DFT results

SnGe3Se4 (R3m) | r²SCAN+rVV10 | B0: 37 GPa
GaAlSiO4 (R3c) | r2SCAN | B0: 28 GPa